Calculated properties

rhombohedral Pb$_{3}$Si$_{5}$ (R3m) was studied in r2SCAN, where its electronic DOS in a window of about ±0.2 eV centered on the Fermi energy equals 0.058 states/eV per atom.
tetragonal PdLaGeC (P4/nmm) was studied in rev-vdW-DF2, where its average volume per atom equals 18 Å³ per atom.
Within PET-OMat-S (machine-learned potential), scheelite WSrO$_{4}$ is found to have an average volume per atom of 15 Å³ per atom.
Within HSE06, K2GeF2Cl4 (I4/mmm) is found to have a conduction-band effective mass of 0.62 m0.
Within r2SCAN, orthorhombic AlCoRu (Cmcm) (ε$_{biax}$ = +0.8% in the (001) plane) is found to have a maximum distance from Co to its first-shell neighbors of 2.993 angstrom and a perpendicular strain ε$_{⊥}$ along the (001) normal of -0.483 %.
Within PET-OMAD-S (machine-learned potential), orthorhombic PbInNb (Cmcm) is found to have a lowest zone-center optical phonon frequency (negative if imaginary) of 56.91 cm^-1.
Within SCAN+rVV10, trigonal Sc$_{6}$O (P$\bar{3}$1m) is found to have a calculated E$_{g}$ of 0.0 eV.
monoclinic In$_{2}$Ge$_{2}$O$_{7}$ (P2$_{1}$/c) was studied in HSE06, where its E$_{f}$ equals -1.7 eV per atom.